Calculated properties

DFT (r2SCAN) gives TiSrO3 (space group Pm-3m) (cubic perovskite structure, in tension along [111], other stresses relaxed) (remark: in r2SCAN the structure is unstable, or nearly so, even before it's strained; run without spin, though a magnetic state lies lower at the highest stress) a d(Sr–O) of the most stretched bond at tensile strain ε = 42.5% of 3.552 Å, a d(Sr–O) of the most stretched bond at tensile strain ε = 45% of 3.602 Å, a d(Sr–O) of the most stretched bond at tensile strain ε = 47.5% of 3.653 Å, a d(Sr–O) of the most stretched bond at tensile strain ε = 50% of 3.703 Å, a d(Sr–O) of the most stretched bond at tensile strain ε = 52.5% of 3.753 Å and a d(Sr–O) of the most stretched bond at tensile strain ε = 55% of 3.804 Å.